Calculated properties

r2SCAN shifted to the HSE06 gap predicts that ordered Na₁.₅Li₀.₅Se in P4̄m2, No. 115 has an onset of direct absorption at 1 per μm of 3.22 eV, a computed onset above band gap of 0.01 eV, an onset of direct absorption at 10 per μm of 4.03 eV, a direct absorption at 589 nm of 0.00 per μm and an efficiency of an ideal solar cell 0.5 μm thick by direct absorption of 2.6 %. r²SCAN predicts that RhPd₉Pt₂ in P4/mmm, No. 123 has a net moment of 0.45 μB/atom.